Computed values

Hf2SbN2 [C2/m] | r2SCAN | compression modulus 112 GPa
Rh-Bi compound Rh5Bi8 [P-1] | r²SCAN+rVV10 | compression modulus 73 GPa